First-principles data

* CrPd3Cu3 (P63/m), (0001) surface, 8.8 Å film: HSE (remark: not the ground state) work function 4.74 eV
* CaCuAl (I4/mmm), neutral Ca vacancy, 30-atom cell: HSE N(E) within ~0.4 eV of EF 0.332 states/eV per atom
* CaSc2Pd2 (P4/mbm): PET-MAD-S 1.6 (machine-learned potential) E_form -0.65 eV per atom
* NaLi2LaP2 (P-3m1), (11-20) surface, 8.6 Å film: HSE theoretical min. direct gap 1.770 eV
* FeReP (Pnma, orthorhombic), (010) facet, 3.7 Å film: HSE N(E) within ~0.2 eV of EF 0.289 states/eV per atom, spin polarization near the Fermi level 7.76 %, largest atomic spin magnetic moment 3.240 μ_B
* Nb2ZrHfSi2 (I4mm, tetragonal), (100) facet, 7.6 Å film: vdW-DF3-opt1 N(E) within ~0.2 eV of EF 1.179 states/eV per atom
* SnAg2LaGe (I4mm, tetragonal), Si atom occupying a Ge lattice site (Si_Ge), 1 in 5: r²SCAN N(E) within ~0.4 eV of EF 0.260 states/eV per atom
* VSiO3, (001) film, about 10 Å thick (on the ordered crystal's own axes): HISS (remark: not the ground state) largest atomic spin magnetic moment 2.321 μ_B